{"compound": "LiMgRh2Zn2", "space_group": "P1", "method": "DFT (LDA)", "remark": "doubtful: it includes the strain energy of another functional's geometry", "ΔH_mix relative to MgRhZn (Amm2) and LiRhZn (Amm2) [meV atom⁻¹]": 3.606}